DFT results

1. WMo3 [P4/mmm]: DFT (PBE) (remark: doubtful) density of states within about 0.2 eV of the Fermi level 0.520 states/eV per atom, mean Fermi velocity 4.732 10⁵ m/s
2. body-centered cubic rubidium, +1.6% biaxial strain parallel to (001): WC density of states within about 0.2 eV of the Fermi level 0.885 states/eV per atom, mean Fermi velocity 7.326 10⁵ m/s
3. MoP (molybdenum phosphide) [P6̄m2, hexagonal], under 2 GPa pressure: DFT (PBEsol) density of states within about 0.2 eV of the Fermi level 0.379 states/eV per atom, mean Fermi velocity 6.362 10⁵ m/s, shear modulus (Hill average) 149.1 GPa, Young's modulus (Hill average) 372.3 GPa, elastic constant C11 377.7 GPa, elastic constant C12 139.1 GPa
4. MgCu2-type BaRh₂, in the SrRh₂ lattice: DFT (PBEsol) density of states within about 0.2 eV of the Fermi level 1.231 states/eV per atom, Drude plasma energy (mean over directions) 3.969 eV, resistivity times mean free path, ρλ (mean over directions) 9.214 10⁻¹⁶ Ω m²
5. intermetallic BaAlGa [P6̄m2, hexagonal]: PBE+D3(BJ) density of states within about 0.2 eV of the Fermi level 0.687 states/eV per atom, mean Fermi velocity 3.052 10⁵ m/s
6. Sc2Al [P63/mmc]: vdW-DF-cx density of states within about 0.2 eV of the Fermi level 1.245 states/eV per atom
7. PdTe2 [P-3m1]: WC+SOC density of states within about 0.2 eV of the Fermi level 0.496 states/eV per atom, mean Fermi velocity 6.348 10⁵ m/s
8. CaZn2Sb2 [P-3m1]: r²SCAN+SOC density of states within about 0.2 eV of the Fermi level 0.019 states/eV per atom